First-principles data

TaN (space group P-6m2), Os on N's site by PBEsol on r2SCAN geometries (remark: not checked against measurements; may not be converged with the cell's size) => defect formation energy of dissolved Os, chemical potentials set by bulk Os and N2 12.23 eV
an extra Ge atom in amorphous Si2N2O, charge +2, Fermi level at mid-gap, mean over cells' lowest sites by DD-PBE0 on r2SCAN geometries (remark: not checked against measurements; a learned potential made the glass; the guest binds to a flaw of the glass in some cells) => E_sol (ref. free Ge atom) -0.81 eV
Ni2Al3 (space group P-3m1, no. 164), substitutional Ir impurity at the Ni site (Ir_Ni), Δμ_i ≤ 0 and vacancy E_f ≥ 0 as the only bounds on the rich limits, no limits from other compounds by PBEsol on r2SCAN geometries (remark: not checked against measurements) => dissolution energy of Ir from bulk Ir (Ni-rich) -0.29 eV, dissolution energy of Ir from bulk Ir (Al-rich) -1.84 eV
Au (space group Fm-3m, no. 225), Al on a lattice site (Al_Au) by r²SCAN (remark: not checked against measurements) => E_sol(Al) vs. bulk Al -0.77 eV
MoC (space group P-6m2), Pt on C's site, rich limits set by the pure elements or spontaneous vacancies, ignoring other compounds by r²SCAN (remark: not checked against measurements) => dissolution energy of Pt from bulk Pt (Mo-rich) 6.53 eV, dissolution energy of Pt from bulk Pt (C-rich) 6.96 eV
an extra Mo atom in borophosphosilicate glass with three B and two P to 14 Si, charge 0, mean over cells' lowest sites by r²SCAN (remark: not checked against measurements; the glass is a bond-switching model) => E_sol vs. bulk Mo 2.75 eV, E_sol (ref. free Mo atom) -2.86 eV
interstitial Y in amorphous Pd80Si20, atom relaxed after insertion at the largest voids, unweighted mean over sites by r²SCAN (remark: not checked against measurements; a learned potential made the glass) => E_sol vs. bulk Y -1.88 eV, E_sol at the saddle point of the easiest hop, referenced to bulk Y -0.95 eV
ZrSi2 (space group Cmcm, no. 63), F at a vacancy trap on the Si sublattice, lowest-energy Si site, F coordinated by 2 Zr and 3 Si, vacancy formation energy included, F from HF releasing H2, Si referenced to the pure element by r²SCAN (remark: not checked against measurements) => solution energy E_sol excluding zero-point energy 0.84 eV, solution energy E_sol including zero-point energy 0.77 eV
TiSi (space group Pnma, no. 62), substitutional Pd impurity at the Ti site (Pd_Ti), Δμ_i ≤ 0 and vacancy E_f ≥ 0 as the only bounds on the rich limits, no limits from other compounds by optB86b-vdW on r2SCAN geometries (remark: not checked against measurements) => dissolution energy of Pd from bulk Pd (Ti-rich) 1.85 eV, dissolution energy of Pd from bulk Pd (Si-rich) 0.30 eV
interstitial Ti in amorphous Cu50Zr50, atom relaxed after insertion at the largest voids, unweighted mean over sites by r²SCAN (remark: not checked against measurements; a learned potential made the glass) => E_sol vs. bulk Ti 0.55 eV, E_sol at the saddle point of the easiest hop, referenced to bulk Ti 1.25 eV
interstitial Mg in amorphous Zn2SiO4, charge state 0, averaged over the lowest-energy site in each cell by r2SCAN+rVV10 on r2SCAN geometries (remark: not checked against measurements; a learned potential made the glass; charge or spin leaves the guest in some cells) => E_sol vs. bulk Mg -2.44 eV, E_sol (ref. free Mg atom) -4.25 eV
TaB2 (space group P6/mmm, no. 191), interstitial Cl atom (Cl_i), energetically preferred site, Cl with 1 neighboring B, referenced to Cl2 gas by PBEsol on rescaled r2SCAN geometries (remark: not checked against measurements; the real crystal is probably full of vacancies, unlike this ideal one; the small cell strains the interstitial, raising its energy) => solution energy E_sol excluding zero-point energy 10.96 eV, energy of solution corrected for zero-point vibrations using r2SCAN frequencies 11.03 eV